Computed values

* Zr2S3Te (P3m1): PBE+D3(BJ) mean atomic volume 23 Å³/atom
* MgO2Pb (P4mm), under 3 GPa: HSE06@PBE calculated direct gap Eg,dir 3.118 eV
* cubic lithium bismuthide (Fm-3m), -0.75% strain applied along the [111] axis: PBE+D3(BJ) mean atomic volume 18 Å³/atom
* ordered Cd0.5Hg0.5S (P-4m2): HSE06@PBE calculated VBM–CBM gap 1.2 eV
* ordered MoS0.5Se1.5, 2D sheet, uniaxial strain of +3.2% parallel to the shortest primitive vector, no Poisson relaxation: HSE06@PBE calculated VBM–CBM gap 2.0 eV
* Au2In (P63/mmc): PBE+D3(BJ) electronic density of states near the Fermi level (within about 0.2 eV) 0.264 states/eV per atom
* N2OSiTi (Cc), (010) in-plane biaxial strain of +1.2%: DFT-PBEsol mean atomic volume 14 Å³/atom
* NbO6Pb2Zr (P4/mmm), -1.5% strain applied along the [001] axis: MACE-MPA-0 (machine-learned potential) mean atomic volume 14 Å³/atom
* ordered Mg0.4Zn0.6O (R3m), -2% strain applied along the [0001] axis: DFT-PBE a-axis length 3.286 Å, cell length c 39.00 Å, ρ 4.436 g/cc, mean nearest-neighbour distance 1.984 Å, shortest Mg–neighbor distance in the first coordination shell 1.980 Å, longest Mg bond length in the first coordination shell 1.983 Å
* SSeW, 2D sheet: DFT-r2SCAN a-axis length 3.248 Å, mean nearest-neighbour distance 2.455 Å, out-of-plane distance between the outermost atoms 3.223 Å, shortest W–neighbor distance in the first coordination shell 2.418 Å, longest W bond length in the first coordination shell 2.529 Å
* Re2Te8TiW (Pm): DFT (LDA) electronic density of states near the Fermi level (within about 0.4 eV) 0.459 states/eV per atom
* GeNiPtSi (Pm): MACE-MPA-0 (machine-learned potential) mean atomic volume 14 Å³/atom
* titanium sesquioxide (R-3m): DFT-PBE lowest optical phonon frequency at Γ (imaginary shown as negative) 50.85 cm-1
* zinc-blende ZnO, (111) in-plane biaxial strain of +2%: RPBE ΔE vs. the undeformed cell 6.669 meV atom⁻¹, average in-plane stress (tensile positive) 4.235 GPa
* Bi2MnSe4, 2D sheet: DFT-r2SCAN VBM depth below vacuum 5.5 eV
* MoReS2Te2, 2D sheet: DFT-PBE (remark: doubtful) WF 3.7 eV
* BaO9Sr2Ti3 (P-3m1): rigid-ion Morse (force field) (remark: without LO-TO splitting) highest-frequency Γ mode without LO–TO splitting 788 cm-1
* BiIn2O6Y (P-3m1): DFT-PBE (remark: doubtful: it includes the strain energy of another functional's geometry) formation energy from the elements -1.9 eV atom⁻¹
* magnesium dichloride (Pnnm): DFT-PBEsol (remark: without LO-TO splitting) highest-frequency Γ mode without LO–TO splitting 317 cm-1
* GaO3Sc (R3c), +1.6% [11-20] uniaxial strain, lateral dimensions fixed: DFT-PBE calculated direct gap Eg,dir 3.431 eV
* CNNbV (P3m1), (11-20) in-plane biaxial strain of -1.5%: DFT-PBE strain component in the direction normal to (11-20) 0.948 %
* tetragonal SiS2 (I-42d), on the lattice of GeS2: DFT-PBEsol mean nearest-neighbour distance 2.158 Å, average nearest-neighbor distance at the 4-coordinate Si site 2.158 Å
* GeSiO4 (C2), C2 order with 12% unlike pairs: optB86b-vdW (remark: doubtful: it includes the strain energy of another functional's geometry) total energy with respect to the C2 configuration with 75% unlike-atom pairs -15.55 meV atom⁻¹
* AgNi (P4/mmm): SevenNet-0 (machine-learned potential) C44 50.25 GPa, Poisson's ratio νH in the Hill approximation 0.343, aggregate compressional wave velocity VP 4.406 km/s, speed of sound (shear waves, polycrystal) 2.155 km/s, Debye temperature from elastic wave velocities 297.7 K